DFT results

LAK on r²SCAN geometries gives an O atom (bonded to 2 In and 2 Zn; 3.48 Å from the defect) at an O vacancy (charge +2; the missing O was bonded to 1 In, 1 Ga and 2 Zn; nearest metals In at 2.2 Å, Zn at 2.6 Å, Zn at 2.8 Å, Ga at 2.9 Å and Zn at 3.0 Å) in amorphous indium gallium zinc oxide with an atomic ratio of In:Ga:Zn = 5:1:6 (remark: such values missed their lab check; a learned potential made the glass; the structure isn't a minimum in HSE06) a quadrupole coupling C_Q of ¹⁷O of 1.37 MHz.

r²SCAN+rVV10 gives nitrogen-doped TiO2 (anatase) with oxygen vacancies (O sites per 8 f.u.: 2 substituted, 1 empty) (lowest arrangement found, stress-free, space group C2/m, the ideal anatase cell's axes a ≤ b) (remark: this method missed its lab check) a soft-mode frequency along a of 288 cm-1, a soft-mode frequency along b of 53 cm-1, a soft-mode frequency along c of 341 cm-1, a soft-mode share of the ionic permittivity along a of 0.46, a soft-mode share of the ionic permittivity along b of 0.21 and a soft-mode share of the ionic permittivity along c of 0.37.

rev-vdW-DF2 predicts that the bond scission of adsorbed AlH2Cl that gives AlHCl* and H* on molybdenum (110) (remark: this method puts whole depositions too far uphill) has a reaction energy (each species adsorbed separately) of -0.25 eV.

rev-vdW-DF2 gives the band of the Si-N stretch of NH2 bonded to Si (mixed with the motion of the slab's own bonds; 3 modes per cell) at the reacting site before the step N-H* + Hf(NEtMe)4 → N-Hf(NEtMe)3* + HNEtMe on (101)-oriented alpha-cristobalite SiO2 with 4.9 surface NH2 sites per nm² (1.6 nm² cell) (remark: such values missed their lab check in r2SCAN+rVV10; one of several forms of this termination) a harmonic wavenumber (intensity-weighted mean) of 864 cm-1.